{"formula": "non-crystalline TiO2 with 4.1 surface OH groups per square nanometer", "case": "reaction [C4H9S]* + Hf(NMe2)4 → NMe2* + [C4H9S]Hf(NMe2)3 (Hf(NMe2)4 = tetrakis(dimethylamido)hafnium) at a full inhibitor layer of butanethiol (bound by BuSH + OH* → C4H9S* + H2O; 2.7 per nm²), 1.46 nm² cell", "xc": "rev-vdW-DF2//r2SCAN+rVV10", "remark": "not checked against measurements; one patch of a glass that a learned potential made", "ΔE_r for non-interacting reactants going to non-interacting products [eV]": 0.14}
{"formula": "step with initial state cyclo[C(C(CH2)(CH3))CHCHC(CH3)(O)CHCH]* and final state cyclo[C(C(CH)(CH3))CHCHC(CH3)(O)CHCH]* + H* on Ru (10-11)", "xc": "optB88-vdW//rev-vdW-DF2", "remark": "not checked against measurements", "ΔE_rxn (species adsorbed separately) [eV]": 0.06}
{"formula": "the reaction Al(C2H5)3Br* → Al(C2H5)2Br* + C2H5* on Al/Sc-terminated Al3Sc(111)", "xc": "RPBE//rev-vdW-DF2", "remark": "this method puts whole depositions too far uphill", "ΔE_rxn (species adsorbed separately) [eV]": -0.36}
{"formula": "clean (110) surface of molybdenum", "case": "reaction MoOF4 → MoF4* + O*, 1.12 nm² cell", "xc": "rev-vdW-DF2//r2SCAN+rVV10", "remark": "not checked against measurements; a structure isn't fully relaxed", "energy of the adsorbed products relative to the separated reactants [eV]": -4.33}
{"formula": "the reaction CH3C* → CH2C* + H* on Si-terminated MnP-type RhSi(011) (axes b < a < c)", "xc": "RPBE//rev-vdW-DF2", "remark": "not checked against measurements", "ΔE_rxn (species adsorbed separately) [eV]": -0.08}
{"formula": "surface reaction CH2OH_ads → CH2_ads + OH_ads on RuAl(100), Al termination", "xc": "optB88-vdW//rev-vdW-DF2", "remark": "not checked against measurements", "ΔE_rxn (species adsorbed separately) [eV]": -0.92}
{"formula": "hydroxylated (0001) surface of α-Al2O3 with a bridging OH density of 15.3 nm⁻²", "case": "reaction O-H* + O-SiH2Cl* → (O)2SiH2* + HCl (later ligand exchange; following O-H* + SiH2Cl2 → O-SiH2Cl* + HCl; the grafted Si is bonded to one O of the surface), 1.37 nm² cell", "xc": "r2SCAN+rVV10", "remark": "not checked against measurements", "energy change of reaction, final state = separated products [eV]": 0.82, "reaction energy, final state = products on the surface before desorption [eV]": 0.45, "energy required to desorb the gaseous product [eV]": 0.37}
{"formula": "the reaction Mo(NH3)Br2* → Mo(HBr)(NH2)Br* on Mo/N-terminated β-Mo2N(001)", "xc": "RPBE//rev-vdW-DF2", "remark": "this method puts whole depositions too far uphill", "ΔE_rxn (species adsorbed separately) [eV]": 1.41}
{"formula": "surface reaction CHCHC_ads → CHC_ads + CH_ads on Mo3Si(110), Si termination", "xc": "r2SCAN+rVV10//rev-vdW-DF2", "remark": "not checked against measurements", "ΔE_rxn (species adsorbed separately) [eV]": 1.03}
{"formula": "C96H54 model of a-C:H at 36 at% H", "case": "reaction C=C + HF → C(F)-CH of one molecule with one C=C bond, at one 1.34 Å bond picked as typical, with the attacked C bonded to 3 C, and the double bond's other C to 1 H and 2 C at angles of 118° and 118° to the bond", "xc": "r2SCAN+rVV10", "remark": "this method missed its lab check on reaction energies; the glass is a bond-switching model", "ΔE_rxn (vs. free molecule + empty glass, negative = favourable) [eV]": -0.03}
{"formula": "non-crystalline SiO2 with 4.1 surface OH groups per square nanometer", "case": "reaction O-H* + HfCp2Cl2 → O-Hf(C5H5)2Cl* + HCl (HfCp2Cl2 = dichlorobis(cyclopentadienyl)hafnium), 1.45 nm² cell", "xc": "r2SCAN+rVV10", "remark": "not checked against measurements; one patch of a glass that a learned potential made; the slab has a lower form", "energy of the adsorbed products relative to the separated reactants [eV]": -0.53, "ΔE_r for non-interacting reactants going to non-interacting products [eV]": -0.23, "energy of desorption of the volatile product [eV]": 0.30}
{"formula": "clean (110) face of InP", "case": "reaction Si (adatom) + In (top layer) → Si (top layer) + In (adatom) (an adatom's exchange into the top layer), 1.47 nm² cell", "xc": "rev-vdW-DF2//r2SCAN+rVV10", "remark": "not checked against measurements", "energy change of the reaction [eV]": -1.41}
{"formula": "SiFI_ad → SiF_ad + I_ad on PtSi (011) (Si-terminated, axes b < a < c)", "xc": "rev-vdW-DF2", "remark": "not checked against measurements", "ΔE_rxn (species adsorbed separately) [eV]": -0.44}
{"formula": "elementary step NCCHO* + * → HCO* + CN* on Cu(111)", "xc": "r2SCAN+rVV10//rev-vdW-DF2", "remark": "not checked against measurements", "ΔE_rxn (species adsorbed separately) [eV]": 0.03}
{"formula": "surface step cyclo[CH(SiI3)CHCHCHCH]* → (Cp)* + SiI3* on the Si-terminated C54-TiSi2(111) surface", "xc": "RPBE//rev-vdW-DF2", "remark": "not checked against measurements; the surface itself rearranges", "ΔE_rxn (species adsorbed separately) [eV]": -0.77}
{"formula": "surface reaction SiHN(CH3)2_ads → N(CH3)2_ads + SiH_ads on TaSi2(10-12), Si termination", "xc": "RPBE//rev-vdW-DF2", "remark": "not checked against measurements", "ΔE_rxn (species adsorbed separately) [eV]": -0.26}
{"formula": "Si(001)-(2×1):H surface, apart from the reacting sites", "case": "reaction BCl3(g) → BCl2* + Cl* (dissociative adsorption) at neighbouring atoms of two dimers in one row (bare Ge and bare Ge), 2.36 nm² cell", "xc": "r2SCAN+rVV10", "remark": "not checked against measurements", "product energy referenced to the separated reactants [eV]": -1.82}
{"formula": "reaction Ni(acac)2* + H* → Ni(acac)* + Hacac* on Ni/Si-terminated NiSi(111)", "case": "Hacac: acetylacetone (enol), acac: acetylacetonate", "xc": "r2SCAN+rVV10//rev-vdW-DF2", "remark": "this method puts whole depositions too far uphill; an adsorbed state has a lower form, perhaps behind a barrier", "ΔE_rxn (species adsorbed separately) [eV]": -1.61}
{"formula": "the reaction cyclo[CH2CH2CH2CH2CHCH]* → cyclo[CH2CH2CH2CHCHCH]* + H* on Ir(211)", "xc": "RPBE//rev-vdW-DF2", "remark": "not checked against measurements", "ΔE_rxn (species adsorbed separately) [eV]": -0.82}
{"formula": "hydroxylated monoclinic HfO2(-111), with 2.3 terminal OH and 2.3 bridging OH per nm²", "case": "reaction O-Hf(NEtMe)3* → O-HfH(NEtMe)2* + MeN=CHMe (β-hydride elimination; following O-H* + Hf(NEtMe)4 → O-Hf(NEtMe)3* + HNEtMe; the grafted Hf is bonded to two O of the surface), 1.31 nm² cell", "xc": "RPBE//r2SCAN+rVV10", "remark": "not checked against measurements", "energy change of reaction, final state = separated products [eV]": 1.33, "best-site reaction energy, products separated [eV]": 0.45, "reaction energy, final state = products on the surface before desorption [eV]": 1.76, "energy required to desorb the gaseous product [eV]": -0.42}
{"formula": "SiHCl3_ad → SiHCl2_ad + Cl_ad on IrSi (011) (Si-terminated, axes b < a < c)", "xc": "RPBE//rev-vdW-DF2", "remark": "not checked against measurements", "ΔE_rxn (species adsorbed separately) [eV]": -1.50}
{"formula": "*Ti(N(CH3)2)2Cl2 + *Al(CH3)3 → *Ti(N(CH3)2)2Cl + *Al(CH3)3Cl on Al3Ti(110) (Al-terminated)", "xc": "rev-vdW-DF2", "remark": "this method puts whole depositions too far uphill", "ΔE_rxn (species adsorbed separately) [eV]": 0.42}
{"formula": "vitreous Si2N2O", "case": "reaction Si-N + H2 → Si-H + H-N of one molecule with one Si-N bond, at one 1.73 Å bond picked as typical, with the attacked Si bonded to 1 O and 3 N, and the leaving N to 3 Si at angles of 86° and 119° to the bond", "xc": "rev-vdW-DF2 on r2SCAN+rVV10 geometries", "remark": "the same calculation in r2SCAN+rVV10 missed its lab check on reaction energies; a learned potential made the glass; the attacked bond doesn't fully break", "ΔE_rxn (vs. free molecule + empty glass, negative = favourable) [eV]": 1.60}
{"formula": "the reaction SiI3N(CH3)2* → N(CH3)2* + SiI3* on Si-terminated TiSi(210) (axes b < c < a)", "xc": "r2SCAN+rVV10//rev-vdW-DF2", "remark": "not checked against measurements; an adsorbate has partly split", "ΔE_rxn (species adsorbed separately) [eV]": -0.95}